Simulation summary

amorphous In-Ga-Zn oxide (In:Ga:Zn = 1:3:6), O atom (bonded to 2 In and 2 Zn at 1.99 to 2.16 Å), defect-free, quenched sample 8 | r²SCAN with semicore states (remark: such values missed their lab check; a learned potential made the glass) | ¹⁷O QCC (C_Q): -1.73 MHz
amorphous In-Ga-Zn oxide (In:Ga:Zn = 2:1:3), O atom (bonded to 1 In and 2 Zn; 2.97 Å from the defect) at an O vacancy holding one H (charge +1; as H on metal; the missing O was bonded to 1 Ga and 3 Zn; nearest metals Zn at 1.8 Å, Zn at 2.0 Å, Zn at 2.3 Å, Ga at 2.9 Å and Zn at 3.4 Å) | r2SCAN meta-GGA (remark: such values missed their lab check; a learned potential made the glass) | ¹⁷O QCC (C_Q): 5.34 MHz | quadrupole asymmetry parameter η: 0.63
amorphous phase of In-Ga-Zn-O with 10:1:1 cation stoichiometry, O atom (bonded to 2 In and 1 Zn; 3.39 Å from the defect) at an O vacancy (charge 0; the missing O was bonded to 2 In, 1 Ga and 1 Zn; nearest metals In at 1.4 Å, Ga at 1.7 Å, In at 2.5 Å, Zn at 2.6 Å and In at 3.5 Å) | HSE06 on r²SCAN geometries (remark: such values missed their lab check; a learned potential made the glass) | ¹⁷O QCC (C_Q): -5.89 MHz
a-In-Zn-O (cation ratio In:Zn = 5:1), O atom (bonded to 4 In at 2.14 to 2.43 Å), pristine structure from quench run 7 | LAK on r²SCAN geometries (remark: such values missed their lab check; a learned potential made the glass) | ¹⁷O QCC (C_Q): -2.50 MHz
amorphous phase of In-Ga-Zn-O with 4:1:1 cation stoichiometry, O atom (bonded to 2 In and 1 Ga; to 3 In without the defect; 3.83 Å from the defect) at interstitial H (charge +1; as a hydroxyl; nearest metals Ga at 2.6 Å, In at 2.6 Å, In at 2.8 Å, In at 3.0 Å and In at 3.3 Å) | LAK on r²SCAN geometries (remark: such values missed their lab check; a learned potential made the glass; the structure isn't a minimum in HSE06; includes a lasting rearrangement of the glass) | ¹⁷O QCC (C_Q): 4.55 MHz
a-In-Ga-O (cation ratio In:Ga = 1:1), O atom (bonded to 1 In and 2 Ga; 2.65 Å from the defect) at interstitial H (charge +1; as a hydroxyl; nearest metals In at 2.5 Å, Ga at 2.5 Å, Ga at 2.7 Å, Ga at 3.1 Å and Ga at 3.1 Å) | LAK on r²SCAN geometries (remark: such values missed their lab check; a learned potential made the glass; includes a lasting rearrangement of the glass) | ¹⁷O QCC (C_Q): 4.55 MHz
amorphous phase of In-Ga-Zn-O with 2:3:1 cation stoichiometry, O atom (bonded to 1 In and 2 Ga; 3.29 Å from the defect) at an O vacancy holding one H (charge +1; as H on metal; the missing O was bonded to 2 In and 2 Ga; nearest metals In at 2.1 Å, Ga at 2.2 Å, Ga at 2.4 Å, In at 2.5 Å and Zn at 2.9 Å) | LAK on r²SCAN geometries (remark: such values missed their lab check; a learned potential made the glass) | ¹⁷O QCC (C_Q): 5.32 MHz
a-Ga-Zn-O (cation ratio Ga:Zn = 1:5), O atom (bonded to 1 Ga and 2 Zn; to 1 Ga and 3 Zn without the defect; 3.49 Å from the defect) at interstitial H (charge -1; as a hydroxyl; nearest metals Ga at 2.4 Å, Zn at 2.6 Å, Zn at 2.7 Å, Zn at 2.8 Å and Zn at 2.8 Å) | r2SCAN meta-GGA (remark: such values missed their lab check; a learned potential made the glass; metals trap two of the electrons, and in HSE06 such forms are almost never as stable as charge +1; includes a lasting rearrangement of the glass) | ¹⁷O QCC (C_Q): 4.68 MHz | quadrupole asymmetry parameter η: 0.78
a-In-Ga-O (cation ratio In:Ga = 1:2), O atom (bonded to 2 In and 2 Ga at 1.93 to 2.21 Å), pristine structure from quench run 8 | r²SCAN with semicore states (remark: such values missed their lab check; a learned potential made the glass) | ¹⁷O QCC (C_Q): 1.28 MHz
a-Ga-Zn-O (cation ratio Ga:Zn = 2:1), O atom (bonded to 3 Ga; 3.35 Å from the defect) at an O vacancy with one H 3.4 Å away (charge +1; as H on metal; the missing O was bonded to 2 Ga and 1 Zn; the metals nearest to the vacant site are Ga at 1.7 Å, Ga at 2.0 Å, Zn at 2.1 Å, Ga at 3.3 Å and Zn at 3.4 Å) | r2SCAN meta-GGA (remark: such values missed their lab check; a learned potential made the glass) | ¹⁷O QCC (C_Q): 5.62 MHz | quadrupole asymmetry parameter η: 0.31
amorphous In-Zn oxide (In:Zn = 2:1), O atom (bonded to 3 In and 1 Zn; 3.37 Å from the defect) at an O vacancy holding one H (charge +1; as H on metal; the missing O was bonded to 2 In and 2 Zn; nearest metals Zn at 1.8 Å, Zn at 2.0 Å, In at 2.1 Å, In at 3.0 Å and In at 3.7 Å) | LAK on r²SCAN geometries (remark: such values missed their lab check; a learned potential made the glass; includes a lasting rearrangement of the glass; the sign means little, as η is near 1) | ¹⁷O QCC (C_Q): 1.76 MHz
amorphous phase of In-Ga-Zn-O with 3:1:1 cation stoichiometry, O atom (bonded to 4 In; 3.77 Å from the defect) at an O vacancy holding two H (charge +2; as one H on metal and a hydroxyl; the missing O was bonded to 4 In; nearest metals In at 2.1 Å, In at 2.5 Å, In at 2.6 Å, In at 3.1 Å and In at 3.7 Å) | HSE06 on r²SCAN geometries (remark: such values missed their lab check; a learned potential made the glass) | ¹⁷O QCC (C_Q): -1.50 MHz
amorphous Ga-Zn oxide (Ga:Zn = 1:2), O atom (bonded to 1 Ga and 3 Zn; 3.63 Å from the defect) at an O vacancy with one H 3.9 Å away (charge -1; as H on metal; the missing O was bonded to 4 Zn; the metals nearest to the vacant site are Zn at 1.6 Å, Zn at 1.8 Å, Zn at 1.9 Å, Zn at 2.1 Å and Zn at 2.9 Å) | r2SCAN meta-GGA (remark: such values missed their lab check; a learned potential made the glass; it may ionize in a larger cell; metals trap two of the electrons, and in HSE06 such forms are almost never as stable as charge +1) | ¹⁷O QCC (C_Q): 1.84 MHz | quadrupole asymmetry parameter η: 0.18
amorphous In2O3, O atom (bonded to 4 In; 2.89 Å from the defect) at interstitial H (charge -1; as H on metal; nearest metals In at 1.9 Å, In at 2.8 Å, In at 2.8 Å, In at 3.1 Å and In at 3.5 Å) | r2SCAN meta-GGA (remark: such values missed their lab check; a learned potential made the glass; usually not the lowest form at this charge) | ¹⁷O QCC (C_Q): -1.37 MHz | quadrupole asymmetry parameter η: 0.62
a-Ga-Zn-O (cation ratio Ga:Zn = 1:1), O atom (neighbours Ga at 1.81 Å (which has 4 O), Zn at 1.87 Å (3 O), Zn at 1.93 Å (4 O); 3.08 Å from the defect) at an O vacancy (charge +2; the missing O was bonded to 3 Ga; nearest metals Ga at 1.8 Å, Ga at 2.2 Å, Ga at 2.5 Å, Zn at 2.9 Å and Zn at 3.8 Å) | HSE06 on r²SCAN geometries (remark: such values missed their lab check; a learned potential made the glass; includes a lasting rearrangement of the glass) | ¹⁷O QCC (C_Q): 5.40 MHz | quadrupole asymmetry parameter η: 0.67
a-In-Ga-O (cation ratio In:Ga = 1:5), O atom (bonded to 1 In and 2 Ga at 1.85 to 2.23 Å), pristine structure from quench run 5 | LAK on r²SCAN geometries (remark: such values missed their lab check; a learned potential made the glass) | ¹⁷O QCC (C_Q): 4.31 MHz